Crystal  Symmetry  System  Method  Remark  Result  experiment
Bi2Se3  Pccn, #56  -  r²SCAN  -  hole mass (harmonic mean over directions) 0.423 m_e  Bi2Se3 (R-3m): hole mass = 0.125 m_e
YInTi2O7  Imma  -  HSE06  -  energy of formation -3.0 eV per atom  -
CO2  Pbcn, #60  -  GW (G0W0 from PBE)  -  computed smallest direct gap 10.32 eV  -
Fe2YLaCSi2  Cm, #8  +2.4% [010] uniaxial strain, lateral dimensions fixed  SevenNet-0 (machine-learned potential)  -  energy relative to the unstrained cell 5.454 meV/atom; uniaxial stress, positive in tension 4.351 GPa  -
CrRu2ZnCd  Pmmn  on the lattice of CrRu2ZnGa  GGA-PBEsol  -  mean distance to the nearest neighbour 2.514 Å; mean distance from the Cd site to its 14 nearest neighbours 2.812 Å  -
PdS2Br6  P-1  -  rSCAN  -  computed smallest direct gap 1.346 eV  -
Al2PtRh  P4/mmm, #123  -  GGA-PBEsol  -  density of states within about 0.2 eV of the Fermi level 0.268 states/eV per atom; mean Fermi velocity 8.154 10⁵ m/s; shear modulus (Hill average) 88.77 GPa; Young's modulus (Hill average) 233.4 GPa; elastic constant C11 310.5 GPa; elastic constant C12 145.8 GPa  -
SnGaLaCa  Amm2, #38  -  vdW-DF3-opt1  -  density of states within about 0.2 eV of the Fermi level 0.553 states/eV per atom; mean Fermi velocity 3.003 10⁵ m/s  -
ordered BiSe1.5S0.5  Cm, #8  -  r2SCAN+rVV10+SOC  doubtful: it includes the strain energy of another functional's geometry  energy of formation -0.3 eV per atom  -
Cd3BeTe3S  R3m, #160  -  TASK  -  mean electron mass 0.19 electron masses  -
FeMg2PN4  Fmm2, #42  -  GGA-PBEsol  -  density 3.623 g/cm³; mean distance to the nearest neighbour 1.800 Å; lattice constant a 6.218 Å; lattice constant b 6.222 Å; lattice constant c 9.071 Å; mean distance from the Fe site to its 4 nearest neighbours 1.980 Å  -
CsCl-type CoSi  Pm-3m  -1.5% biaxial strain in the (001) plane  r2SCAN+SOC  -  density of states within about 0.2 eV of the Fermi level 0.473 states/eV per atom; largest spin moment on one atom 0.888 μB; largest orbital moment on one atom, in size 0.015 μB  -
SnFeNbLi  F-43m, #216  -  GGA-PBEsol  -  static permittivity 54  -
Ga4Cu2VZr  P4mm, #99  -  PET-OMat-S (machine-learned potential)  -  bulk modulus 98 GPa  -
SbNO  I212121, #24  -  GGA-PBEsol  doubtful: two programs disagree under PBEsol  hole mass (harmonic mean over directions) 2.808 m_e  -
Sn4Fe  P4/mcc, #124  +1.5% equibiaxial strain in (001)  GGA-PBEsol  -  lattice constant a 6.204 Å; lattice constant c 5.802 Å; density 7.892 g/cm³; mean distance to the nearest neighbour 2.674 Å; shortest distance from Sn to its first shell of neighbours 2.674 Å; longest distance from Sn to its first shell of neighbours 2.674 Å  -